Calculations on LaPdHg (space group P31m) with SCAN+rVV10 yield a density of states within about 0.4 eV of the Fermi energy of 0.658 states/eV per atom.

Calculations on Ca6Mg3Cu11AuGa9 (space group C222) with r2SCAN yield a density of states within about 0.4 eV of the Fermi energy of 0.442 states/eV per atom.

With WC, we obtain for WAu (space group Pm-3m) a density of states within about 0.4 eV of the Fermi energy of 1.200 states/eV per atom.

With PBEsol, we obtain for PtPdF5 (space group C2/c) a density of states within about 0.4 eV of the Fermi energy of 0.463 states/eV per atom.

Calculations on Ta3V3CrGa (space group R3) with v2-sregTM yield a density of states within about 0.4 eV of the Fermi energy of 1.027 states/eV per atom.

With HSE06, we obtain for Ga substituting for Zn in Sc2RuZn4 (space group P4/nmm) (1 in 16) a density of states within about 0.4 eV of the Fermi energy of 0.216 states/eV per atom.

Calculations on an O_H center (1-fold site) in Ca4Rh3H12 (space group Im-3m) (1/24 substitution) with PBEsol yield a density of states within about 0.4 eV of the Fermi energy of 0.100 states/eV per atom.

With HSE12s, we obtain for Nb substituting for Zr in ZrTiZnGa (space group I-4m2) (1 in 8) a density of states within about 0.4 eV of the Fermi energy of 0.583 states/eV per atom.

With r2SCAN, we obtain for Mn4Ga4AlIn3 (space group Imm2) (remark: not the ground state) a density of states within about 0.4 eV of the Fermi energy of 0.492 states/eV per atom, a spin polarization near E_F of -24.09 % and a largest on-site spin moment of 3.397 μB.

With rVV10, we obtain for a Re_Ti center in ZrTiSe4 (space group P2/m) (1/4 substitution) a density of states within about 0.4 eV of the Fermi energy of 0.339 states/eV per atom, a spin polarization near E_F of -2.97 %, a total spin moment per cell of 2.646 μB and a largest on-site spin moment of 1.471 μB.

Calculations on a neutral V_Pd center (next to 2 Ag, 8 Pd and 2 Pt) in PtPd6Ag (space group P4/mmm) (32 atoms per supercell) with r2SCAN yield a density of states within about 0.4 eV of the Fermi energy of 1.417 states/eV per atom.

Calculations on Ni7PdCu4Sn4 (space group Pmmm) with optB86b-vdW yield a density of states within about 0.4 eV of the Fermi energy of 0.556 states/eV per atom.